Simulation summary

According to HSE06, the (001) facet of tetragonal RhAg$_8$ [I4/mmm, tetragonal] (film thickness 8.1 Å) has a work function of 4.3 eV.
According to HSE06, the neutral Bi vacancy (V$_\text{Bi}$) (next to 2 Se and 4 Te) in a sheet of Bi$_4$Sb$_2$SeTe$_8$ (30-atom simulation cell) (remark: doubtful: the cell, or its vacuum, may be too small for this result) has a work function of 5.6 eV.